Within transition-state theory on PBEsol with r²SCAN+rVV10's prefactor, a single Pt atom adsorbed on Cu(111) (remark: the same calculation in r2SCAN+rVV10 missed its lab check on barriers; only a scale, as the barrier is under 3 kT) is found to have a site-to-site jump frequency per path along the easiest direction at 25 °C of 2.7e+11 s⁻¹, a site-to-site jump frequency per path along the easiest direction at 100 °C of 4e+11 s⁻¹, a site-to-site jump frequency per path along the easiest direction at 250 °C of 6.3e+11 s⁻¹ and a site-to-site jump frequency per path along the easiest direction at 400 °C of 8e+11 s⁻¹.